Crystal; Case; Theory; Remark; Result
amorphous W64B20N16 with one W atom replaced by Li; mean across local environments, one per site; RPBE on r2SCAN geometries; "not checked against measurements; a learned potential made the glass; only 2 sites gave a value; sites were chosen for an easy hop of the host's atom"; "binding energy to a neighbouring W vacancy (positive if they attract) 0.39 eV; barrier to hop into a neighbouring W vacancy 0.23 eV; activation energy of the vacancy hop relative to W's own (barrier difference less binding) -0.87 eV"
substitutional vanadium on an tungsten site in a-W50Si20N30; mean across local environments, one per site; r2SCAN meta-GGA; "not checked against measurements; a learned potential made the glass; sites were chosen for an easy hop of the host's atom"; "binding energy to a neighbouring W vacancy (positive if they attract) 0.10 eV; activation energy of the vacancy hop relative to W's own (barrier difference less binding) -0.36 eV"
amorphous W64B20N16 with one W atom replaced by In; mean across local environments, one per site; r2SCAN meta-GGA; "not checked against measurements; a learned potential made the glass; only 1 site gave a value; sites were chosen for an easy hop of the host's atom"; "binding energy to a neighbouring W vacancy (positive if they attract) 0.92 eV; barrier to hop into a neighbouring W vacancy 0.23 eV; activation energy of the vacancy hop relative to W's own (barrier difference less binding) -1.70 eV"
Pd on W's site in amorphous Ni55W45; mean over sites; r2SCAN meta-GGA; "not checked against measurements; a learned potential made the glass; only 1 site gave a value; sites were chosen for an easy hop of the host's atom"; "binding energy to a neighbouring W vacancy (positive if they attract) 0.20 eV; barrier to hop into a neighbouring W vacancy 0.41 eV"
amorphous W2C with one W atom replaced by Sn; mean across local environments, one per site; PBEsol on r2SCAN geometries; "not checked against measurements; a learned potential made the glass; only 1 site gave a value; sites were chosen for an easy hop of the host's atom"; binding energy to a neighbouring W vacancy (positive if they attract) -0.51 eV